| crystal | system | theory | remark | I_IR per cell (E ⊥ surface) [km/mol] |
|---|---|---|---|---|
| OH-terminated α-cristobalite SiO2(101) with 4.9 single Si-OH groups per nm² | band of the torsion of OH bonded to Zr (one mode per cell) at the reacting site before the step Zr-O-H* + Hf(NMe2)4 → Zr-O-Hf(NMe2)3* + HNMe2 (earlier: ZrCl4 binds at O-H and loses Cl as HCl, then H2O replaces the grafted group's Cl with OH, releasing HCl (three times)), slab model with a cell area of 1.6 nm² | GGA-PBEsol | not checked against measurements; less sure, as it couples to atoms that were held | 9.6 |